First-principles data

Zr substituting for Ni at the Σ5 (210)[001] symmetric tilt grain boundary in CsCl-type NiAl (one Zr atom per 0.37 nm² of boundary, pulled along its normal at 0 K with the lateral lattice held, 88-site bicrystal 5.7 Å across at its narrowest with boundaries 14 Å apart) was studied in r2SCAN (remark: not checked against measurements), where its last normal stress before it first gives way equals 9.1 GPa.